GaN (wurtzite), Be content 25% and Si content 25% of cation sites (fully relaxed, single Ga₂₄Be₁₂Si₁₂N₄₈ SQS) was studied in LDA (remark: the same calculation in r2SCAN+rVV10 missed its lab check), where its high-frequency dielectric constant perpendicular to the c axis equals 5.17 and its optical dielectric constant along the c-axis equals 5.35.
Within PBEsol, AlN (wurtzite), Mg content 8.33% and Zr content 8.33% of cation sites ((0001) film, εxx = εyy = -2%, single SQS cell (Al₄₀Mg₄Zr₄N₄₈)) (remark: the same calculation in r2SCAN+rVV10 missed its lab check) is found to have a high-frequency dielectric constant perpendicular to the c axis of 4.96 and an optical dielectric constant along the c-axis of 5.27.
Within r²SCAN+rVV10, wz-GaN with a cation-site La concentration of 25% (fully relaxed, single Ga₃₆La₁₂N₄₈ SQS) (remark: this method missed its lab check) is found to have a high-frequency dielectric constant perpendicular to the c axis of 6.55 and an optical dielectric constant along the c-axis of 6.59.
Within r²SCAN+rVV10, wz-GaN with a cation-site Sc concentration of 8.33% ((0001) film, εxx = εyy = -3%, single SQS cell (Ga₄₄Sc₄N₄₈)) (remark: this method missed its lab check) is found to have a high-frequency dielectric constant perpendicular to the c axis of 5.33 and an optical dielectric constant along the c-axis of 5.69.
Within r²SCAN+rVV10, AlN (wurtzite), Ca content 16.7% and Zr content 16.7% of cation sites ((0001) film, εxx = εyy = +3%, single SQS cell (Al₃₂Ca₈Zr₈N₄₈)) (remark: this method missed its lab check) is found to have a high-frequency dielectric constant perpendicular to the c axis of 5.17 and an optical dielectric constant along the c-axis of 5.34.
AlN (wurtzite), Mg content 25% and V content 12.5% of cation sites (fully relaxed, single Al₃₀Mg₁₂V₆N₄₈ SQS) was studied in r²SCAN (remark: the same calculation in r2SCAN+rVV10 missed its lab check; the gap is narrow, which makes responses unsure), where its high-frequency dielectric constant perpendicular to the c axis equals 5.28 and its optical dielectric constant along the c-axis equals 5.93.
Within LDA, wz-AlN with a cation-site Gd concentration of 8.33% ((0001) film, εxx = εyy = -1%, single SQS cell (Al₄₄Gd₄N₄₈)) (remark: the same calculation in r2SCAN+rVV10 missed its lab check) is found to have a high-frequency dielectric constant perpendicular to the c axis of 4.83 and an optical dielectric constant along the c-axis of 5.02.
Within LDA, wurtzite AlN with Ga on 12.5% of the cation sites and La on 12.5% of the cation sites (stress-free, one quasi-random Al36Ga6La6N48 cell) (remark: the same calculation in r2SCAN+rVV10 missed its lab check) is found to have a high-frequency dielectric constant perpendicular to the c axis of 5.51 and an optical dielectric constant along the c-axis of 5.63.
wurtzite AlN with Mg on 16.7% of the cation sites and Si on 16.7% of the cation sites ((0001) film at 0% biaxial strain, one quasi-random Al32Mg8Si8N48 cell) was studied in r²SCAN (remark: the same calculation in r2SCAN+rVV10 missed its lab check), where its high-frequency dielectric constant perpendicular to the c axis equals 4.22 and its optical dielectric constant along the c-axis equals 4.40.
ZnO (wurtzite), Na content 4.17% and B content 4.17% of cation sites (fully relaxed, single Zn₄₄Na₂B₂O₄₈ SQS) was studied in PBEsol (remark: the same calculation in r2SCAN+rVV10 missed its lab check), where its high-frequency dielectric constant perpendicular to the c axis equals 4.97 and its optical dielectric constant along the c-axis equals 5.01.
Within r²SCAN+rVV10, wurtzite Ga0.75Sc0.25N with In on 4.17% of the cation sites (stress-free, one quasi-random Ga34Sc12In2N48 cell) (remark: this method missed its lab check) is found to have a high-frequency dielectric constant perpendicular to the c axis of 5.73 and an optical dielectric constant along the c-axis of 5.89.
Within r²SCAN, wurtzite ZnO with Na on 8.33% of the cation sites and Al on 8.33% of the cation sites (stress-free, one quasi-random Zn40Na4Al4O48 cell) (remark: the same calculation in r2SCAN+rVV10 missed its lab check) is found to have a high-frequency dielectric constant perpendicular to the c axis of 4.00 and an optical dielectric constant along the c-axis of 4.05.